PBE+D3 run on Bi4Se3Te3 (Pm), +1% biaxial strain in the (001) plane (remark: doubtful: the k-points may have missed a band edge, or a crossing of bands) finished: hole mass (harmonic mean over directions) = 0.981 m_e
PBE+D3 run on β-quartz silica, under uniaxial strain of +1% in the [0001] direction, other dimensions fixed (remark: doubtful) finished: hole mass (harmonic mean over directions) = 2.590 m_e
r2SCAN+D3(BJ) run on lithium metaarsenate (R3m) finished: hole mass (harmonic mean over directions) = 1.920 m_e
LDA run on ScInN₂ (scandium indium nitride) (P2/m) finished: hole mass (harmonic mean over directions) = 0.597 m_e
PBE run on zirconium titanate (P4̄m2), pressure: 10 GPa (remark: doubtful) finished: hole mass (harmonic mean over directions) = 1.129 m_e
PBEsol run on yttrium niobate (I4̄m2), under uniaxial strain of +2% in the [110] direction, other dimensions fixed (remark: doubtful) finished: hole mass (harmonic mean over directions) = 2.829 m_e
LDA run on AlB₃N₄ (Imm2), pressure: 1.5 GPa (remark: doubtful) finished: hole mass (harmonic mean over directions) = 1.132 m_e
r2SCAN+rVV10 run on alpha-tungsten trioxide (P4/nmm), uniaxial strain ∥ [001]: +0.75% (remark: doubtful) finished: hole mass (harmonic mean over directions) = 1.652 m_e
PBE run on GeSi₂N₄ (Pm) finished: hole mass (harmonic mean over directions) = 1.189 m_e
PBEsol run on TiO2 (Pnma), +1.5% shear strain between [100] and [010] finished: hole mass (harmonic mean over directions) = 2.978 m_e, energy relative to the unstrained cell = 0.274 meV/atom, shear stress = 0.346 GPa [measured: unstrained TiO2 (anatase, I41/amd): hole mass = 0.8 m_e]
GLLB-SC run on rutile germanium dioxide, uniaxial strain ∥ [100]: -1.6% finished: hole mass (harmonic mean over directions) = 1.595 m_e
r²SCAN run on 4H-SiC (P63mc) finished: hole mass (harmonic mean over directions) = 0.580 m_e [measured: hole mass = 1 m_e (4H, density-of-states)]
PBE+D3(BJ) run on CdI2-type magnesium iodide finished: hole mass (harmonic mean over directions) = 0.682 m_e
PBE run on BaSrCl₄ (barium strontium chloride) (P4/mmm) (remark: doubtful) finished: hole mass (harmonic mean over directions) = 1.123 m_e
PBEsol run on YIn₂N₃ (yttrium indium nitride) (P3̄m1) (remark: doubtful) finished: hole mass (harmonic mean over directions) = 0.647 m_e
PBE run on Zn₄Se₃Te (P3m1) finished: hole mass (harmonic mean over directions) = 0.245 m_e